r²SCAN+rVV10 run on Al/Nb co-doped orthorhombic Pbcn HfO2 with 6.25% Al and 6.25% Nb on the cation sites, epitaxial constraint: polar phase (001), biaxial strain 0%, orientation of lowest energy for this phase, 1 SQS, Hf28Al2Nb2O64 finished: average Bader charge per Al atom = 2.60 e, average Bader charge per Hf atom = 2.74 e, average Bader charge per Nb atom = 2.90 e, average Bader charge per O atom = -1.37 e